| formula | case | theory | remark | result |
|---|---|---|---|---|
| NH$_3$/Cl-covered GaN(0001), 3 Cl per 4 top Ga | associative (non-dissociative) adsorption at 0.95 nm⁻² | r²SCAN+rVV10 | distant slab atoms move, so it may depend on the cell's size; the slab has an unscreened polarization field; at best metastable, as a reacted form is lower in r2SCAN+rVV10 | surface deformation energy 1.05 eV; E(adsorbate in adsorbed geometry) − E(relaxed free adsorbate) 0.02 eV; interaction energy of adsorbate and substrate frozen in their adsorbed geometries -2.48 eV; E$_{ads}$,nl (nonlocal dispersion part of the adsorption energy) -0.16 eV; ΔZPE of adsorption 0.16 eV; highest-frequency harmonic mode of the adsorbate 3430 cm^-1 |
| clean Ru(0001) | reaction RuO4 → RuO3* + O* at a full inhibitor layer of bis(dimethylamino)dimethylsilane (bound by SiMe2(NMe2)2 → SiC6H17N2* + ½ H2; 1.9 per nm²), 1.57 nm² surface unit cell | optB88-vdW//r²SCAN+rVV10 | not checked against measurements; from a constrained structure, not a true saddle; the inhibitors move aside, over an unknown barrier | transition-state energy referenced to the reactants at infinite separation -3.72 eV; transition-state energy difference between the inhibited and uninhibited surfaces (inhibited − uninhibited, each at its best site) 0.85 eV |
| fluorinated anatase TiO2(101), with 5.2 terminal F and 5.2 bridging F per nm² | etch step *TiF2 + HCl(g) → *TiF2-Cl + H (on 1 F) (HCl splitting its H-Cl bond), 1.16 nm² cell | RPBE//r²SCAN+rVV10 | not checked against measurements | reactant adsorption energy (negative if bound) 0.07 eV; energy of the same dissociation (from the separated reactants to its lowest product found, which may be bonded otherwise than in the equation) 1.46 eV |
| m-hafnia | Re$_{Hf}$, ground-state structure at each charge state q | DFT (r2SCAN) | not checked against measurements | ΔV$_{rel}$ (q = +1, E$_F$ = E$_V$) -5.5 Å^3; relaxation volume in charge state +1 with the Fermi level at the conduction band minimum -4.6 Å^3 |